Compound  Symmetry  System  Functional  Electronic DOS in a window of about ±0.2 eV centered on the Fermi energy [states/eV per atom]
AgCuSn  Cc  lattice fixed to that of AgCuAl  LDA  0.254